Task: estimate the an optimally tuned hybrid with spin-orbit coupling result for cubic CdO₂.
Answer: calculated band gap E_g 3.8 eV